DFT results

## BaSrZrSnO6 [P42/mmc]
rigid-ion Morse (force field) results
volume: 14 Å³/atom